Computed values

At the scalar-relativistic r2SCAN level, an isolated pair of neutral Sr and Au atoms (lowest electronic state found, spin-unrestricted) shows a S² expectation value at an internuclear distance of 0.8 Å of 0.77, a S² expectation value at an internuclear distance of 0.9 Å of 0.76, a S² expectation value at an internuclear distance of 1 Å of 0.76, a S² expectation value at an internuclear distance of 1.1 Å of 0.76, a S² expectation value at an internuclear distance of 1.2 Å of 0.76 and a S² expectation value at an internuclear distance of 1.3 Å of 0.76. At the scalar-relativistic r2SCAN level, an isolated pair of neutral Ar and Ag atoms (lowest electronic state found, spin-unrestricted) shows a S² expectation value at an internuclear distance of 1.2 Å of 0.75, a S² expectation value at an internuclear distance of 1.3 Å of 0.75, a S² expectation value at an internuclear distance of 1.4 Å of 0.75, a S² expectation value at an internuclear distance of 1.5 Å of 0.75, a S² expectation value at an internuclear distance of 1.6 Å of 0.75 and a S² expectation value at an internuclear distance of 1.8 Å of 0.75. According to scalar-relativistic r2SCAN, the isolated neutral Na–Bi diatomic system (lowest electronic state found, spin-unrestricted) has a S² expectation value at an internuclear distance of 2 Å of 2.01, a S² expectation value at an internuclear distance of 2.2 Å of 2.02, a S² expectation value at an internuclear distance of 2.4 Å of 2.02 and a S² expectation value at an internuclear distance of 2.6 Å of 2.02. At the scalar-relativistic r2SCAN level, the isolated neutral Al–Hg diatomic system (lowest electronic state found, spin-unrestricted) shows a S² expectation value at an internuclear distance of 0.25 Å of 0.76, a S² expectation value at an internuclear distance of 0.3 Å of 0.75, a S² expectation value at an internuclear distance of 0.35 Å of 0.75, a S² expectation value at an internuclear distance of 0.4 Å of 0.76, a S² expectation value at an internuclear distance of 0.45 Å of 0.76 and a S² expectation value at an internuclear distance of 0.5 Å of 0.76. According to scalar-relativistic r2SCAN, the isolated neutral Ti–Mn diatomic system (lowest electronic state found, spin-unrestricted) has a S² expectation value at an internuclear distance of 0.2 Å of 3.76, a S² expectation value at an internuclear distance of 0.25 Å of 0.76, a S² expectation value at an internuclear distance of 0.3 Å of 0.77, a S² expectation value at an internuclear distance of 0.35 Å of 0.77, a S² expectation value at an internuclear distance of 0.4 Å of 3.75 and a S² expectation value at an internuclear distance of 0.45 Å of 3.75. At the scalar-relativistic r2SCAN level, the isolated neutral P–Tc diatomic system (lowest electronic state found, spin-unrestricted) shows a S² expectation value at an internuclear distance of 1.8 Å of 2.04 and a S² expectation value at an internuclear distance of 2 Å of 6.16. At the scalar-relativistic r2SCAN level, the isolated neutral Cr–Tl diatomic system (lowest electronic state found, spin-unrestricted) shows a S² expectation value at an internuclear distance of 1.3 Å of 15.76, a S² expectation value at an internuclear distance of 1.4 Å of 5.04, a S² expectation value at an internuclear distance of 1.5 Å of 4.88, a S² expectation value at an internuclear distance of 1.6 Å of 9.24, a S² expectation value at an internuclear distance of 1.8 Å of 9.27 and a S² expectation value at an internuclear distance of 2 Å of 9.35. According to scalar-relativistic r2SCAN, the isolated neutral Ne–Nb diatomic system (lowest electronic state found, spin-unrestricted) has a S² expectation value at an internuclear distance of 0.2 Å of 0.75, a S² expectation value at an internuclear distance of 0.25 Å of 0.75, a S² expectation value at an internuclear distance of 0.3 Å of 0.75, a S² expectation value at an internuclear distance of 0.35 Å of 0.75, a S² expectation value at an internuclear distance of 0.4 Å of 0.75 and a S² expectation value at an internuclear distance of 0.45 Å of 0.75. At the scalar-relativistic r2SCAN level, the isolated neutral P–V diatomic system (lowest electronic state found, spin-unrestricted) shows a S² expectation value at an internuclear distance of 0.45 Å of 0.00, a S² expectation value at an internuclear distance of 0.5 Å of 0.00, a S² expectation value at an internuclear distance of 0.6 Å of 1.36, a S² expectation value at an internuclear distance of 0.7 Å of 6.02, a S² expectation value at an internuclear distance of 0.8 Å of 2.03 and a S² expectation value at an internuclear distance of 0.9 Å of 6.01. At the scalar-relativistic r2SCAN level, the isolated neutral Be–Ni diatomic system (lowest electronic state found, spin-unrestricted) shows a S² expectation value at an internuclear distance of 0.35 Å of 2.00, a S² expectation value at an internuclear distance of 0.4 Å of 2.00, a S² expectation value at an internuclear distance of 0.45 Å of 2.00, a S² expectation value at an internuclear distance of 0.5 Å of 2.00, a S² expectation value at an internuclear distance of 0.6 Å of 2.00 and a S² expectation value at an internuclear distance of 0.7 Å of 0.00. According to scalar-relativistic r2SCAN, an isolated pair of neutral S and Sc atoms (lowest electronic state found, spin-unrestricted) has a S² expectation value at an internuclear distance of 0.15 Å of 0.79, a S² expectation value at an internuclear distance of 0.2 Å of 0.77, a S² expectation value at an internuclear distance of 0.25 Å of 0.75, a S² expectation value at an internuclear distance of 0.3 Å of 3.75, a S² expectation value at an internuclear distance of 0.35 Å of 3.75 and a S² expectation value at an internuclear distance of 0.4 Å of 0.77. According to scalar-relativistic r2SCAN, the isolated neutral K–Hf diatomic system (lowest electronic state found, spin-unrestricted) has a S² expectation value at an internuclear distance of 0.3 Å of 3.76, a S² expectation value at an internuclear distance of 0.35 Å of 3.76, a S² expectation value at an internuclear distance of 0.4 Å of 3.76, a S² expectation value at an internuclear distance of 0.45 Å of 0.77, a S² expectation value at an internuclear distance of 0.5 Å of 0.77 and a S² expectation value at an internuclear distance of 0.6 Å of 3.75. According to scalar-relativistic r2SCAN, the isolated neutral Ne–Na diatomic system (lowest electronic state found, spin-unrestricted) has a S² expectation value at an internuclear distance of 0.8 Å of 0.76, a S² expectation value at an internuclear distance of 0.9 Å of 0.75, a S² expectation value at an internuclear distance of 1 Å of 0.75, a S² expectation value at an internuclear distance of 1.1 Å of 0.75, a S² expectation value at an internuclear distance of 1.2 Å of 0.75 and a S² expectation value at an internuclear distance of 1.3 Å of 0.75. According to scalar-relativistic r2SCAN, the isolated neutral Ca–Ba diatomic system (lowest electronic state found, spin-unrestricted) has a S² expectation value at an internuclear distance of 0.25 Å of 2.02, a S² expectation value at an internuclear distance of 0.3 Å of 1.32, a S² expectation value at an internuclear distance of 0.35 Å of 3.01, a S² expectation value at an internuclear distance of 0.4 Å of 2.01, a S² expectation value at an internuclear distance of 0.45 Å of 1.01 and a S² expectation value at an internuclear distance of 0.5 Å of 0.70. According to scalar-relativistic r2SCAN, the isolated neutral V–I diatomic system (lowest electronic state found, spin-unrestricted) has a S² expectation value at an internuclear distance of 0.3 Å of 1.00, a S² expectation value at an internuclear distance of 0.35 Å of 1.02, a S² expectation value at an internuclear distance of 0.4 Å of 2.00, a S² expectation value at an internuclear distance of 0.45 Å of 2.01, a S² expectation value at an internuclear distance of 0.5 Å of 2.01 and a S² expectation value at an internuclear distance of 0.6 Å of 2.02. According to scalar-relativistic r2SCAN, the isolated neutral Na–Cr diatomic system (lowest electronic state found, spin-unrestricted) has a S² expectation value at an internuclear distance of 0.45 Å of 0.76, a S² expectation value at an internuclear distance of 0.5 Å of 3.75, a S² expectation value at an internuclear distance of 0.6 Å of 3.76, a S² expectation value at an internuclear distance of 0.7 Å of 3.76, a S² expectation value at an internuclear distance of 0.8 Å of 0.76 and a S² expectation value at an internuclear distance of 0.9 Å of 3.80.